We ran r²SCAN+rVV10 on In2Se5 (space group I4/m) and found that its average vibrational frequency of the indium atoms is 118 cm-1 and its average vibrational frequency of the selenium atoms is 134 cm-1.

We ran r²SCAN+rVV10 on La$_{4}$N$_{2}$Te$_{3}$ (space group C2/m) and found that its average vibrational frequency of the lanthanum atoms is 117 cm-1, its average vibrational frequency of the nitrogen atoms is 396 cm-1 and its average vibrational frequency of the tellurium atoms is 91 cm-1.

When zeta-niobium pentoxide is calculated with r2SCAN, the average vibrational frequency of the niobium atoms is 249 cm-1 and the average vibrational frequency of the oxygen atoms is 438 cm-1.

We ran r²SCAN+rVV10 on CsCd$_{4}$P$_{3}$ (space group P4/mmm) and found that its average vibrational frequency of the cesium atoms is 51 cm-1, its average vibrational frequency of the cadmium atoms is 91 cm-1 and its average vibrational frequency of the phosphorus atoms is 221 cm-1.

When NaErO$_{2}$ (space group C2/c) is calculated with r2SCAN, the average vibrational frequency of the sodium atoms is 211 cm-1, the average vibrational frequency of the erbium atoms is 145 cm-1 and the average vibrational frequency of the oxygen atoms is 390 cm-1.

We ran r²SCAN+U on Sr$_{2}$FeUO$_{6}$ (space group P2$_{1}$/c) and found that its average vibrational frequency of the strontium atoms is 129 cm-1, its average vibrational frequency of the iron atoms is 196 cm-1, its average vibrational frequency of the uranium atoms is 172 cm-1 and its average vibrational frequency of the oxygen atoms is 358 cm-1.

We ran r2SCAN on Cu$_{8}$O$_{7}$ (space group I-4m2) and found that its average phonon frequency ⟨ω⟩ is 312 cm-1, its equivalent Debye temperature for the first phonon frequency moment is 598 K, its largest phonon band gap is 44 cm-1, its phonon zero-point energy E$_{ZP}$ is 58.0 meV atom⁻¹ and its specific heat at constant volume at 298 K is 0.485 J/(g K).

When Ba$_{2}$Sb (space group I4/mmm) is calculated with r²SCAN+rVV10, the average vibrational frequency of the barium atoms is 64 cm-1 and the average vibrational frequency of the antimony atoms is 80 cm-1.

We ran r2SCAN on Zr$_{3}$AlC$_{2}$ MAX phase (space group P6$_{3}$/mmc) and found that its average vibrational frequency of the zirconium atoms is 208 cm-1, its average vibrational frequency of the aluminum atoms is 174 cm-1 and its average vibrational frequency of the carbon atoms is 542 cm-1.

When ε-tantalum nitride (space group P-62m) is calculated with r2SCAN, the average vibrational frequency of the tantalum atoms is 185 cm-1 and the average vibrational frequency of the nitrogen atoms is 615 cm-1.

When Ag3NbTe2Se2 (space group Cmm2) is calculated with r²SCAN+rVV10, the average vibrational frequency of the silver atoms is 95 cm-1, the average vibrational frequency of the niobium atoms is 203 cm-1, the average vibrational frequency of the tellurium atoms is 115 cm-1 and the average vibrational frequency of the selenium atoms is 156 cm-1.

We ran r²SCAN+rVV10 on Si(SO$_{4}$)$_{2}$ (space group C2/m) and found that its average vibrational frequency of the silicon atoms is 481 cm-1, its average vibrational frequency of the sulfur atoms is 677 cm-1 and its average vibrational frequency of the oxygen atoms is 550 cm-1.

When Li2ThP2 (space group P-3m1) is calculated with r2SCAN, the average vibrational frequency of the lithium atoms is 317 cm-1, the average vibrational frequency of the thorium atoms is 98 cm-1 and the average vibrational frequency of the phosphorus atoms is 239 cm-1.

We ran r2SCAN on YAsS (space group Pnma) and found that its average vibrational frequency of the yttrium atoms is 147 cm-1, its average vibrational frequency of the arsenic atoms is 150 cm-1 and its average vibrational frequency of the sulfur atoms is 246 cm-1.

We ran r2SCAN on Pt$_{4}$SeS$_{3}$ (space group P-4m2) and found that its average vibrational frequency of the platinum atoms is 127 cm-1, its average vibrational frequency of the selenium atoms is 230 cm-1 and its average vibrational frequency of the sulfur atoms is 363 cm-1.

We ran r2SCAN on CsH2PO4 (space group P21) and found that its average vibrational frequency of the cesium atoms is 57 cm-1, its average vibrational frequency of the hydrogen atoms is 1584 cm-1, its average vibrational frequency of the phosphorus atoms is 625 cm-1 and its average vibrational frequency of the oxygen atoms is 480 cm-1.

We ran r2SCAN on osmium ditelluride (space group Pa-3) and found that its average vibrational frequency of the osmium atoms is 148 cm-1 and its average vibrational frequency of the tellurium atoms is 163 cm-1.

When VScLa2S6 (space group P2_1/c, monoclinic) is calculated with r2SCAN, the average phonon frequency ⟨ω⟩ is 197 cm-1, the equivalent Debye temperature for the first phonon frequency moment is 378 K, the largest phonon band gap is 0 cm-1, the phonon zero-point energy E$_{ZP}$ is 36.7 meV atom⁻¹ and the specific heat at constant volume at 298 K is 0.404 J/(g K).

We ran r2SCAN on La2MgZnS5 (space group Cmc21) and found that its average vibrational frequency of the lanthanum atoms is 109 cm-1, its average vibrational frequency of the magnesium atoms is 216 cm-1, its average vibrational frequency of the zinc atoms is 147 cm-1 and its average vibrational frequency of the sulfur atoms is 227 cm-1.

When TaNbO2N2 (space group C2/m) is calculated with r2SCAN, the average vibrational frequency of the tantalum atoms is 171 cm-1, the average vibrational frequency of the niobium atoms is 245 cm-1, the average vibrational frequency of the oxygen atoms is 408 cm-1 and the average vibrational frequency of the nitrogen atoms is 536 cm-1.

When cobalt orthovanadate (space group Cmc2$_{1}$) is calculated with r²SCAN+U, the average vibrational frequency of the cobalt atoms is 202 cm-1, the average vibrational frequency of the vanadium atoms is 408 cm-1 and the average vibrational frequency of the oxygen atoms is 438 cm-1.

We ran r2SCAN on Y3Cu3Sb4 (space group I-43d) and found that its average vibrational frequency of the yttrium atoms is 125 cm-1, its average vibrational frequency of the copper atoms is 154 cm-1 and its average vibrational frequency of the antimony atoms is 124 cm-1.

We ran r2SCAN on K2EuF6 (space group Immm) and found that its average vibrational frequency of the potassium atoms is 141 cm-1, its average vibrational frequency of the europium atoms is 147 cm-1 and its average vibrational frequency of the fluorine atoms is 244 cm-1.

When lithium niobate-type zinc metagermanate is calculated with r2SCAN, the average vibrational frequency of the zinc atoms is 188 cm-1, the average vibrational frequency of the germanium atoms is 273 cm-1 and the average vibrational frequency of the oxygen atoms is 480 cm-1.

When FeSi64 (space group P-43m) is calculated with r2SCAN, the average vibrational frequency of the iron atoms is 151 cm-1 and the average vibrational frequency of the silicon atoms is 334 cm-1.

When Sc$_{2}$IrO$_{6}$ (space group P4$_{2}$/mnm) is calculated with r2SCAN, the average phonon frequency ⟨ω⟩ is 372 cm-1, the equivalent Debye temperature for the first phonon frequency moment is 713 K, the largest phonon band gap is 0 cm-1, the phonon zero-point energy E$_{ZP}$ is 69.2 meV atom⁻¹ and the specific heat at constant volume at 298 K is 0.448 J/(g K).

We ran r2SCAN on potassium dibromotetranitroplatinate(IV) (space group P2$_{1}$/c) and found that its average vibrational frequency of the potassium atoms is 108 cm-1, its average vibrational frequency of the platinum atoms is 161 cm-1, its average vibrational frequency of the nitrogen atoms is 830 cm-1, its average vibrational frequency of the bromine atoms is 118 cm-1 and its average vibrational frequency of the oxygen atoms is 456 cm-1.

When FeAl$_{2}$ (space group Fddd) is calculated with r2SCAN, the average vibrational frequency of the iron atoms is 222 cm-1 and the average vibrational frequency of the aluminum atoms is 305 cm-1.

We ran r2SCAN on Zn$_{2}$Te$_{3}$O$_{8}$ (space group C2/c) and found that its average vibrational frequency of the zinc atoms is 171 cm-1, its average vibrational frequency of the tellurium atoms is 182 cm-1 and its average vibrational frequency of the oxygen atoms is 425 cm-1.

When MgGe(BO$_{3}$)$_{2}$ (space group R-3) is calculated with r2SCAN, the average vibrational frequency of the magnesium atoms is 303 cm-1, the average vibrational frequency of the germanium atoms is 284 cm-1, the average vibrational frequency of the boron atoms is 912 cm-1 and the average vibrational frequency of the oxygen atoms is 561 cm-1.

We ran r2SCAN on X2-LSO and found that its average vibrational frequency of the lutetium atoms is 136 cm-1, its average vibrational frequency of the silicon atoms is 600 cm-1 and its average vibrational frequency of the oxygen atoms is 475 cm-1.

We ran r²SCAN+rVV10 on Pd(NO3)2 (space group P21/c) and found that its average vibrational frequency of the palladium atoms is 190 cm-1, its average vibrational frequency of the nitrogen atoms is 920 cm-1 and its average vibrational frequency of the oxygen atoms is 518 cm-1.